Computed values

r2SCAN gives monoclinic Hf2Rh3Al9 in #15 a N_5d(EF) of Hf in states/(eV·Hf atom) of 0.36, a N_4d(EF) of Rh in states/(eV·Rh atom) of 0.085 and a N_3p(EF) of Al in states/(eV·Al atom) of 0.044.
HSE06 gives rhombohedral As2Te2Se in #166 a theoretical band-gap energy of 0.82 eV. In the lab, As2Te2Se (amorphous) shows an optical gap of 1.2 eV (absorption gap extrapolated to 0 K).
r2SCAN predicts that orthorhombic Ca2GeN in #63 has a Ge 4s orbital occupancy per atom of 1.7, an EF-referenced center of mass of the occupied Ge 4s partial DOS of -8.12 eV, a Ge 4p orbital occupancy per atom of 3.0, an EF-referenced center of mass of the occupied Ge 4p partial DOS of -2.17 eV, a N 2p orbital occupancy per atom of 4.8 and an EF-referenced center of mass of the occupied N 2p partial DOS of -1.30 eV.
r2SCAN gives orthorhombic Mg4In5Bi in #47 an energy width ΔE of the hyperbolic window of 0.00 eV and a mean interband ε″ (800–2500 nm) of 76.
r2SCAN predicts that monoclinic Y4AsPS2 in #10 has an imaginary part of the interband dielectric function at 0.5 eV of 4.3, an imaginary part of the interband dielectric function at 0.75 eV of 2.7, an imaginary part of the interband dielectric function at 1 eV of 1.5, an imaginary part of the interband dielectric function at 1.25 eV of 0.82, an imaginary part of the interband dielectric function at 1.5 eV of 0.51 and an imaginary part of the interband dielectric function at 2 eV of 0.49.
r2SCAN predicts that tetragonal Ca5Au4Ge in #123 has a ΔEf of -0.78 eV atom⁻¹.
r2SCAN predicts that WFePd14 in P4/mmm has a Fe spin moment magnitude (with SOC) of 3.58 μB and a total spin moment M_spin with spin–orbit coupling (SOC) of 4.39 μB per formula unit.
r2SCAN gives rhombohedral Sr2Pd3Sn in #166 an imaginary part of the interband dielectric function at 0.5 eV of 45, an imaginary part of the interband dielectric function at 0.75 eV of 48, an imaginary part of the interband dielectric function at 1 eV of 40, an imaginary part of the interband dielectric function at 1.25 eV of 24, an imaginary part of the interband dielectric function at 1.5 eV of 17 and an imaginary part of the interband dielectric function at 2 eV of 11.